DFT results

When Rb₂ZnSnTe₄ in No. 121 is calculated with PBEsol, the hole mass (harmonic mean over directions) is 0.657 m_e, the shear modulus (Hill average) is 10.11 GPa, the Young's modulus (Hill average) is 25.66 GPa, the elastic constant C11 is 31.85 GPa and the elastic constant C12 is 11.82 GPa.
When Rb₂LiIrI₆ in No. 164 is calculated with LDA (remark: doubtful), the hole mass (harmonic mean over directions) is 1.967 m_e.
When LiAgZnSiSe₄ in No. 82 is calculated with optB88-vdW, the hole mass (harmonic mean over directions) is 0.869 m_e.
When YCuOTe in No. 129 is calculated with LDA+U, the hole mass (harmonic mean over directions) is 0.397 m_e.